First-principles data

An H atom (of a hydroxyl; nearest O at 1.033 and 1.51 Å; its O has Ga at 1.86 Å (which has 4 O), Ga at 1.90 Å (4 O)) at interstitial H (charge +1; as a hydroxyl; nearest metals Ga at 2.3 Å, Ga at 2.3 Å, Zn at 2.5 Å, In at 2.9 Å and In at 3.0 Å) in amorphous InGaZnO4 of low density (5.53 g/cm³) was studied in LAK on r2SCAN geometries (remark: such values missed their lab check, which had only other elements; a learned potential made the glass; includes a lasting rearrangement of the glass), where its nuclear quadrupole coupling constant C_Q of ²H equals 0.121 MHz and its electric field gradient asymmetry parameter equals 0.30.
An ordered monolayer of the carboxylic acid C12H24O2 (R-COOH → RCOO* + H*, R = undecyl, H* on a surface anion) on alpha-phase Al₂O₃ with a clean exposed (0001) plane (coverage 5.11 molecules nm⁻², 1 per surface cell) was studied in optB88-vdW on rev-vdW-DF2 geometries (remark: this kind of calculation missed its lab check; such changes were mostly too negative), where its work function shift relative to the uncoated surface, from the vacuum potential step in the absence of band bending equals -0.38 eV.
the tetragonal polymorph of HfO₂ (P42/nmc) with silicon replacing 6.25% of the host cations (epitaxially strained to the (001) plane of the polar phase at -1% biaxial strain, in its own lowest-energy orientation, single Hf₃₀Si₂O₆₄ SQS) was studied in r2SCAN+rVV10 (remark: not checked against measurements; the tetragonal cell is distorted, and is tetragonal only on average), where its shortest axis of the pseudocubic unit cell equals 4.938 angstrom, its second-longest pseudocubic lattice parameter equals 5.070 angstrom and its largest pseudocubic lattice parameter equals 5.217 angstrom.
An In atom (neighbours O at 2.02, 2.05, 2.07 and 2.08 Å; H at 2.25 Å; nearest metal Zn at 2.88 Å; 2.25 Å from the defect) at interstitial H (charge 0; as H on metal; nearest metals In at 2.2 Å, Ga at 2.7 Å, Ga at 2.9 Å, Zn at 3.0 Å and Zn at 3.0 Å) in a-InGaZnO (In:Ga:Zn = 1:3:2) was studied in r²SCAN (remark: a learned potential made the glass; this method's Ga and In couplings were 30 to 70% too small in two measured radicals; the isotropic part lacks core polarization; this form is never the stable one in HSE06), where its ¹¹⁵In Fermi contact hyperfine coupling equals -361 MHz, its weakest principal hyperfine coupling to the indium-115 nucleus equals -346 MHz, its ¹¹⁵In hyperfine coupling tensor principal component (intermediate in magnitude) equals -368 MHz and its principal hyperfine parameter A_ii of ¹¹⁵In (largest in magnitude) equals -369 MHz.
Within ωB97M-V//ωB97X-D3(BJ), the gas-phase dissociation HfF(OH)2⁻ → Hf(OH)2 + F⁻ (remark: not checked against measurements) is found to have a ΔE of dissociation at 0 K of 3.91 eV.
the gas-phase protolysis Ni(CH2CHCH2)Cp + HCl → NiCpCl + CH3CHCH2 was studied in ωB97X-D3(BJ), where its length of the newly formed Ni–Cl bond in the first product equals 2.10 angstrom, its Ni-Cl Mayer BO (bond formed, product 1) equals 1.02, its Hirshfeld atomic charge of nickel in product 1 equals 0.26 e, its new H–C bond length in the second product equals 1.10 angstrom and its BO_Mayer(H–C) of the new bond in product 2 equals 0.96.
NiPd₂Te₂ (space group Ibam, orthorhombic) (crystal structure from r2SCAN, cell edges c, a, b in order of increasing length) was studied in HSE, where its areal ballistic conductance for transport normal to the (111) plane equals 0.422 ×10¹⁵ S/m².
Within ωB97M-V//ωB97X-D3(BJ), dissociative electron attachment to gas-phase NH₂Br giving NHBr⁻ (a weakly bound complex of fragments) + H (remark: not checked against measurements) is found to have a thermochemical reaction threshold ΔE(0 K) of 2.36 eV.